With DFT (PBEsol), we obtain for intermetallic Co5Pd in P4/mmm a density of states within about 0.2 eV of the Fermi level of 1.128 states/eV per atom, a spin polarisation near the Fermi level of -72.88 % and a largest spin moment on one atom of 1.699 μB.
With HSE12, we obtain for BaMoS3 in Pm-3m a density of states within about 0.2 eV of the Fermi level of 0.399 states/eV per atom.
Calculations on Cs2NbBr4I2 in I4/mmm (on the lattice of Rb2NbBr4I2) with SOGGA yield a density of states within about 0.2 eV of the Fermi level of 0.949 states/eV per atom.
Calculations on L12 SnNi3 (under uniaxial strain of +2.4% in the [001] direction) with HSE06 hybrid DFT (remark: doubtful: the average over energy may be far from the value at the Fermi level itself, and can even change the other way) yield a density of states within about 0.2 eV of the Fermi level of 0.322 states/eV per atom.
With OFR2, we obtain for intermetallic MnFe2Ni in P4/mmm (biaxially strained by +0.8% in the (001) plane) (remark: doubtful) a density of states within about 0.2 eV of the Fermi level of 0.897 states/eV per atom, a mean Fermi velocity of 3.391 10⁵ m/s, a spin polarisation near the Fermi level of 15.51 % and a largest spin moment on one atom of 2.146 μB.
With r2SCAN+rVV10, we obtain for intermetallic Pd3Cd in P63/mmc a density of states within about 0.2 eV of the Fermi level of 0.888 states/eV per atom.
Calculations on GaMo4C2P in P-6m2 with r2SCAN meta-GGA yield a density of states within about 0.2 eV of the Fermi level of 0.561 states/eV per atom.
Calculations on intermetallic Ti3Co5Al2 in P4/mmm (biaxially strained by +2.4% in the (001) plane) with DFT (PBEsol) yield a density of states within about 0.2 eV of the Fermi level of 0.862 states/eV per atom, a spin polarisation near the Fermi level of 1.44 %, a largest spin moment on one atom of 0.190 μB, an energy relative to the unstrained cell of 9.546 meV/atom and a mean in-plane stress, positive in tension of 4.955 GPa.
With r2SCAN meta-GGA, we obtain for VReFe4 in F-43m (+2% biaxial strain in the (001) plane, other dimensions held) (remark: doubtful) a density of states within about 0.2 eV of the Fermi level of 0.936 states/eV per atom, a spin polarisation near the Fermi level of -43.32 %, a largest spin moment on one atom of 2.747 μB, an orbital moment of the most magnetic element of 0.063 μB, an energy relative to the unstrained cell of 11.04 meV/atom and a mean in-plane stress, positive in tension of 6.910 GPa.
With vdW-DF2, we obtain for TaZr2S5Te in Cm (biaxially strained by +1% in the (001) plane) a density of states within about 0.2 eV of the Fermi level of 0.435 states/eV per atom.
With DFT (PBEsol), we obtain for MgPtGa in P-6m2 a density of states within about 0.2 eV of the Fermi level of 0.317 states/eV per atom, a mean Fermi velocity of 7.595 10⁵ m/s and an energy relative to the I4mm structure of -27.27 meV/atom.
With r2SCAN meta-GGA, we obtain for CmPt2 in Fd-3m a density of states within about 0.2 eV of the Fermi level of 0.390 states/eV per atom, a spin polarisation near the Fermi level of 21.45 % and a largest spin moment on one atom of 6.587 μB.